| compound | space group | case | method | remark | result | observed |
|---|---|---|---|---|---|---|
| K4P3H7 | R3 | - | r2SCAN | without LO-TO splitting | highest phonon wavenumber at q = 0 (without LO–TO splitting) 2322 cm^-1 | - |
| GeTaS2 | P63/mmc | - | optB86b-vdW | - | calculated electronic band gap 0.00 eV | - |
| NH4In2I3 | P-42m, tetragonal | - | rev-vdW-DF2 | - | density 4.64 g/cm3; energy relative to the most stable decomposition products 20 meV/atom | - |
| stannous phosphate | P21/c, monoclinic | - | HSE06 | - | calculated minimum direct band gap 3.39 eV; calculated band gap with SOC 3.34 eV | - |
| rock salt lanthanum monotelluride | Fm-3m, cubic | - | PBEsol | - | maximum-to-minimum directional resistivity ratio 1.00; smallest principal value of the phonon-limited resistivity tensor at 300 K 23.48 micro-ohm cm; ρ(300 K) for 8 nm × 8 nm wire 35.7 micro-ohm cm; τ_Drude(300 K) 8.5 fs; plasma frequency (PBEsol) 4.96 eV; phonon contribution to the electrical resistivity at 77 K (Ziman formula) 5.02 micro-ohm cm | - |
| Zn4SbPBr2 | I-4, tetragonal | - | r2SCAN | - | volume per atom 25.9 Å3/atom | - |
| Li3SnSb3Te7 | R3 | - | r2SCAN+rVV10 | - | formation energy from the elements -0.47 eV/atom | - |
| B2 ZrRu | Pm-3m | - | PBEsol | - | twice the first moment of the Eliashberg function α²F(ω) 82 meV²; logarithmically averaged phonon energy ħω_log 20.7 meV | - |
| AgAlTe2 | P-4m2 | - | r2SCAN+rVV10 | - | electron band mass 0.16 m₀ | - |
| lithium iridium hydride (Li2IrH2) | I4/mmm, tetragonal | - | r2SCAN | - | formation energy from the elements -0.35 eV/atom | - |
| KMoAsO6 | P312, trigonal | gap: G0W0, wavelength: 589, thickness: 500 | r2SCAN with independent particles and G0W0's gap, at long wavelengths | - | long-wavelength refractive index (IPA) 1.97; static birefringence Δn (IPA) 0.187 | - |
| GaSi2P | Pmm2, orthorhombic | - | r2SCAN | - | magnetization M 0.00 μB/atom | - |
| ytterbium nickel hydride (YbNiH3) | Pm-3m, cubic | - | PBEsol | - | energy to promote an f electron to empty band states (Hubbard-I limit) 0.6 eV | - |
| ScTeCl | C2/m, monoclinic | - | r2SCAN+rVV10, averaged at 300 K | - | average hole effective mass 0.65 m₀ | - |
| Na6LiP5O16 | Cc, monoclinic | - | r2SCAN+rVV10 | - | density 2.45 g/cm3; E_coh per atom 4.98 eV/atom | - |
| In4GeSiS4 | P3m1, trigonal | - | HSE06 | - | calculated minimum direct band gap 1.73 eV; density 4.09 g/cm3; energy relative to the most stable decomposition products 19 meV/atom | - |
| Ti2V2AlC2N | P63/mmc, hexagonal | - | r2SCAN | - | density 5.03 g/cm3; energy relative to the most stable decomposition products -28 meV/atom; E_coh per atom 6.36 eV/atom; total density of states (TDOS) at EF 0.19 per eV per atom | - |
| lithium cadmium antimonide (Li4CdSb2) | Pmn21, orthorhombic | - | HSE06 | - | calculated electronic band gap 1.30 eV | - |
| La-Ac compound La4Ac | R-3m, rhombohedral | - | anisotropic Eliashberg theory in PBEsol | - | critical temperature within the anisotropic Migdal–Eliashberg formalism 6.9 K | - |
| V5CN4 | P-6m2, hexagonal | - | r2SCAN | the magnetic order is undecided | magnetization M 0.06 μB/atom | - |
| HfZr | Pmma | - | r2SCAN | - | formation energy from the elements 0.01 eV/atom | - |
| ruthenium iridium antimonide (RuIrSb2) | P21/m, monoclinic | - | r2SCAN | - | magnetization M 0.00 μB/atom | - |
| Ca-La-Pd compound Ca3LaPd4 | Im-3m, cubic | - | r2SCAN | - | volume per atom 22.3 Å3/atom | - |
| KFeF3 | Cmmm | - | r2SCAN+U | - | maximum on-site magnetic moment 3.46 μ_B; saturation magnetisation μ_0M_s 0.00 T; magnetic energy difference ΔE = E_other − EFM (lowest-energy other order) -43 meV per magnetic atom | KFeF3 (perovskite, Pm-3m): ordered moment = 4.4 μB (for Fe, neutron diffraction) |
| Li2Mg2HfSe5 | C2/m | - | HSE06 | - | calculated minimum direct band gap 2.58 eV | - |
| rubidium palladium fluoride (Rb2PdF6) | Fm-3m, cubic | - | HSE06 | - | calculated minimum direct band gap 4.61 eV | - |
| beta-Mg3As2 | P-3m1 | - | HSE06 | - | calculated electronic band gap 1.53 eV | Mg3As2 (cubic, Ia-3): band gap = 2.6 eV |
| cubic potassium hexabromostannate | Fm-3m, cubic | - | HSE06 | - | calculated electronic band gap 2.27 eV | - |
| terbium tungsten carbide (TbWC2) | Pnma, orthorhombic | - | r2SCAN | - | density 11.62 g/cm3; energy relative to the most stable decomposition products 8 meV/atom; total density of states (TDOS) at EF 0.28 per eV per atom | - |
| lithium zinc aluminum oxide (Li2ZnAl2O5) | Cc, monoclinic | - | PBEsol | - | magnetization M 0.00 μB/atom | - |
| Si2PF11 | P3m1, trigonal | - | r2SCAN+rVV10 | - | volume per atom 15.3 Å3/atom | - |
| Li-Ni-Be compound LiNi2Be | Fm-3m, cubic | - | PBEsol | - | magnetization M 0.00 μB/atom | - |